Simulation summary

YAl26P27 (F-43m) by B3LYP → computed band gap with spin-orbit coupling 2.96 eV, density 2.34 g/cm³, energy above competing phases 39 meV/atom
SnZn$_{31}$O$_{16}$S$_{16}$ (C2, No. 5) by r²SCANh → computed band gap with spin-orbit coupling 1.50 eV, density 4.91 g/cm³, energy above competing phases 94 meV/atom
Zn$_{16}$Mg$_{16}$TeS$_{31}$ (Imm2, No. 44) by r²SCANh → computed band gap with spin-orbit coupling 3.50 eV, density 3.11 g/cm³, energy above competing phases 40 meV/atom
N16PoS15F48 (Cm) by HSE06+D3 → computed band gap with spin-orbit coupling 2.56 eV, density 2.36 g/cm³, energy above competing phases 537 meV/atom
Ga$_8$Cd$_8$P$_8$OS$_7$ (P1, No. 1) by r²SCANh → computed band gap with spin-orbit coupling 1.95 eV, density 4.63 g/cm³, energy above competing phases 59 meV/atom
Sr$_{24}$Ge$_7$SiO$_{40}$ (Imm2, No. 44) by r²SCANh → computed band gap with spin-orbit coupling 4.46 eV, density 5.17 g/cm³, energy above competing phases 23 meV/atom
Cd$_{16}$Hg$_{15}$MgO$_{32}$ (C2/m, No. 12) by r²SCANh → computed band gap with spin-orbit coupling 1.86 eV, density 9.19 g/cm³, energy above competing phases 39 meV/atom
Ta$_{16}$Cr$_{15}$PoO$_{88}$ (R3m, No. 160) by HSE06 → computed band gap with spin-orbit coupling 2.71 eV